## Rb3LiOsO4 (space group C2/c)
r2SCAN results
osmium electric field gradient (V_zz): 27.9 ×10²¹ V/m²
EFG asymmetry parameter η at the Os site: 0.30

## Sr5As4 (space group Cmce)
r²SCAN + spin-orbit coupling results
remark: The undoped crystal's own electrons and holes change the coefficient by 10 μV/K or more up to 10¹⁸ per cm³ at 600 K and up to 10¹⁹ at 900 K, and the second set's often at heavier doping and lower temperature too. Those values hang on the gap, and on giving electrons and holes the same relaxation time. r2SCAN usually makes a gap too narrow. HSE06 gives these bands a gap of 1.03 eV
intrinsic b-axis conductivity normalised by the relaxation time τ at 300 K: 1.1e-05 ×10¹⁸ per Ω m s
undoped electrical conductivity over relaxation time along the c axis at 300 K: 1.9e-05 ×10¹⁸ per Ω m s